Computed values

When an interstitial Fe atom in BN (boron nitride) [F-43m] (charge state +2) is calculated with PBEsol (remark: from a small supercell, whose images affect the defect strongly), the iron–boron distance for the 4 closest boron neighbors is 1.81 Å, the iron–nitrogen distance for the 3 closest nitrogen neighbors is 1.88 Å and the distance from Fe to each of its 4th through 6th closest N neighbors is 1.92 Å.